Simulation summary

TaNiPd2 in Pmmn by DFT-r2SCAN -> average Ta Bader charge 1.54 e, average Ni Bader charge -0.27 e, average Pd Bader charge -0.63 e